DFT results

| Formula | System | Functional | Remark | Ionization potential [eV] |
|---|---|---|---|---|
| GeSb<sub>2</sub>Te<sub>4</sub> | sheet | r2SCAN | - | 5.03 |
| W2MoS6 | sheet, +2.4% uniaxial strain along a shortest lattice vector | HSE03 | - | 6.12 |
| ordered In<sub>0.75</sub>Ga<sub>0.25</sub>Te | sheet | MS2 | doubtful | 5.61 |
| Sb<sub>2</sub>Se<sub>2</sub>Te | sheet | LDA | doubtful | 5.13 |
| In2GaSb3Se9 | sheet | HSE06@PBE | doubtful | 5.55 |
| CdSn<sub>3</sub>O<sub>4</sub> | sheet, +2% in-plane uniaxial strain perpendicular to the shortest lattice vector | PW91 | doubtful | 4.55 |
| CdNi2Br6 | sheet, -2% uniaxial strain in its plane, at right angles to a shortest lattice vector | LDA | - | 5.99 |
| MoSSe | sheet | HSE06@PBE | doubtful | 5.54 |